DFT results

PET-OMat-S+D3(BJ) (machine-learned potential) predicts that ordered In$_{0.5}$Ga$_{0.5}$Se (Pm, No. 6) (remark: without LO-TO splitting) has a maximum zone-center phonon frequency (no LO-TO splitting) of 279 cm^-1.
SevenNet-0+D3(BJ) (machine-learned potential) gives ordered Sc$_{0.8}$In$_{0.2}$N (Immm, No. 71) (remark: without LO-TO splitting) a maximum zone-center phonon frequency (no LO-TO splitting) of 604 cm^-1.
MACE-MPA-0 (machine-learned potential) gives MnCoS$_2$ (R$\bar{3}$m, No. 166) (remark: without LO-TO splitting) a maximum zone-center phonon frequency (no LO-TO splitting) of 217 cm^-1.
PBEsol gives LiSbTe$_2$ (P$\bar{3}$m1, No. 164) (remark: without LO-TO splitting) a maximum zone-center phonon frequency (no LO-TO splitting) of 252 cm^-1.
PBE predicts that LuNbO$_4$ (P2$_1$, No. 4) (remark: without LO-TO splitting) has a maximum zone-center phonon frequency (no LO-TO splitting) of 742 cm^-1.
PET-OMat-S (machine-learned potential) gives SrCdAlSi$_2$ (P3m1, No. 156) (remark: without LO-TO splitting) a maximum zone-center phonon frequency (no LO-TO splitting) of 300 cm^-1.
MACE-MPA-0 (machine-learned potential) gives CoCu$_2$ (I4/mmm, No. 139) (remark: without LO-TO splitting) a maximum zone-center phonon frequency (no LO-TO splitting) of 207 cm^-1.
SevenNet-l3i5 (machine-learned potential) gives Pt$_2$Ni$_2$GeSi (P3m1, No. 156) (remark: without LO-TO splitting) a maximum zone-center phonon frequency (no LO-TO splitting) of 354 cm^-1.
LDA gives InGaSSe (R3m) (remark: without LO-TO splitting) a maximum zone-center phonon frequency (no LO-TO splitting) of 314 cm^-1.
PET-MAD-S 1.6 (machine-learned potential) predicts that Na$_3$Pb$_2$ (Cmmm, No. 65) (remark: without LO-TO splitting) has a maximum zone-center phonon frequency (no LO-TO splitting) of 159 cm^-1.
SevenNet-0+D3(BJ) (machine-learned potential) gives InGaAlP$_3$ (Cm, No. 8) (remark: without LO-TO splitting) a maximum zone-center phonon frequency (no LO-TO splitting) of 405 cm^-1.
PBEsol gives ordered AlAs$_{0.5}$Sb$_{0.5}$ (Cm, No. 8) (remark: without LO-TO splitting) a maximum zone-center phonon frequency (no LO-TO splitting) of 282 cm^-1.
PBE+D3(BJ) predicts that SrFI (P4/nmm) (remark: without LO-TO splitting) has a maximum zone-center phonon frequency (no LO-TO splitting) of 281 cm^-1.
PBEsol gives WCr2Si6 (C222) (remark: without LO-TO splitting) a maximum zone-center phonon frequency (no LO-TO splitting) of 477 cm^-1.
SevenNet-l3i5 (machine-learned potential) predicts that ThCo$_2$Sn$_2$ (P4/nmm, No. 129) (remark: without LO-TO splitting) has a maximum zone-center phonon frequency (no LO-TO splitting) of 256 cm^-1.
PBE gives Zn5Se2Te3 (R3m) (remark: without LO-TO splitting) a maximum zone-center phonon frequency (no LO-TO splitting) of 214 cm^-1.
LDA gives Fe$_2$CoNi (P4/mmm, No. 123) (remark: without LO-TO splitting) a maximum zone-center phonon frequency (no LO-TO splitting) of 285 cm^-1.
PET-MAD-S 1.6+D3(BJ) (machine-learned potential) gives Cd$_2$SbPS$_6$ (Cm, No. 8) (remark: without LO-TO splitting) a maximum zone-center phonon frequency (no LO-TO splitting) of 527 cm^-1.
PBEsol predicts that ZrCuSn$_2$ (P4/nmm, No. 129) (remark: without LO-TO splitting) has a maximum zone-center phonon frequency (no LO-TO splitting) of 206 cm^-1.
MACE-MPA-0 (machine-learned potential) predicts that MnCuCdAl (P4mm, No. 99) (remark: without LO-TO splitting) has a maximum zone-center phonon frequency (no LO-TO splitting) of 270 cm^-1.
PBEsol predicts that InGa$_2$Al$_2$Sb$_5$ (R3m, No. 160) (remark: without LO-TO splitting) has a maximum zone-center phonon frequency (no LO-TO splitting) of 319 cm^-1.
SevenNet-l3i5 (machine-learned potential) predicts that Zr2Ti3N5 (C2/m) (remark: without LO-TO splitting) has a maximum zone-center phonon frequency (no LO-TO splitting) of 597 cm^-1.
PBE predicts that WSiC$_2$ (P6$_3$mc, No. 186) (remark: without LO-TO splitting) has a maximum zone-center phonon frequency (no LO-TO splitting) of 763 cm^-1.
PBEsol predicts that In$_4$GaAs$_2$Sb$_3$ (R3m, No. 160) (remark: without LO-TO splitting) has a maximum zone-center phonon frequency (no LO-TO splitting) of 208 cm^-1.